Crystal  Functional  Remark  Binding energy of the free neutral atom to the sheet (positive if bound) [eV]
intralayer W interstitial in freestanding monolayer 2H-WSe2 under 2% biaxial tensile strain  hybrid DFT (HSE06)  the same atoms are lower as another defect; not checked against measurements  3.37
an adatom of Cl on free-standing monolayer 1T-ZrSe2  r2SCAN+rVV10  depends on the cell's size; not checked against measurements  1.44
substrate-free 1L 2H-MoTe2 with one Ru adatom  rev-vdW-DF2  the same atoms are lower as another defect; not checked against measurements  3.03
freestanding 1T-PtSe2 monolayer with one Sb adatom  rev-vdW-DF2  depends on the cell's size; not checked against measurements  1.51
substrate-free 1L 2H-MoS2 with one Pt adatom  rev-vdW-DF2  not checked against measurements  3.09
an adatom of F on free-standing monolayer 2H-WS2  rev-vdW-DF2  not checked against measurements  1.67
freestanding 1T-HfS2 monolayer with one Ni adatom  r2SCAN+rVV10  not checked against measurements  4.22
an adatom of Cl on free-standing monolayer phosphorene  hybrid DFT (HSE06)  not checked against measurements  1.35
adsorbed Cl atom on suspended monolayer SnSe with the puckered, black-phosphorus-like structure  hybrid DFT (HSE06)  not checked against measurements  2.07
Se adatom on free-standing monolayer InSe  hybrid DFT (HSE06)  the same atoms are lower as another defect; not checked against measurements  1.16
interstitial Ni inside the layer in free-standing monolayer 1T-SnS2  rev-vdW-DF2  the same atoms are lower as another defect; not checked against measurements  3.84
interstitial Ga inside the layer of free-standing monolayer GaTe  hybrid DFT (HSE06)  the same atoms are lower as another defect; not checked against measurements  0.59
an adatom of Ti on free-standing monolayer SnO  hybrid DFT (HSE06)  the same atoms are lower as another defect; not checked against measurements  2.55
Se adatom (on S face) on free-standing Janus 2H-MoSSe monolayer  r2SCAN+rVV10  not checked against measurements  1.53
an adatom of Na on free-standing monolayer 2H-MoSe2  hybrid DFT (HSE06)  depends on the cell's size; not checked against measurements  0.93
Pt_i (intralayer) in free-standing monolayer 1T-PtS2  r2SCAN+rVV10  the same atoms are lower as another defect; not checked against measurements  3.20
atomic antimony adsorbed on a freestanding buckled honeycomb monolayer of antimony  rev-vdW-DF2  depends on the cell's size; not checked against measurements  1.64
Au adatom (on S face) on free-standing Janus 2H-WSSe monolayer  r2SCAN+rVV10  not checked against measurements  0.99
an adatom of Pt on free-standing monolayer arsenene (buckled honeycomb)  r2SCAN+rVV10  the same atoms are lower as another defect; depends on the cell's size; not checked against measurements  4.04
interstitial N inside the layer of free-standing monolayer MoSi2N4  r2SCAN+rVV10  the same atoms are lower as another defect; not checked against measurements  -1.08
an adatom of Ag on free-standing monolayer h-BN  hybrid DFT (HSE06)  not checked against measurements  0.02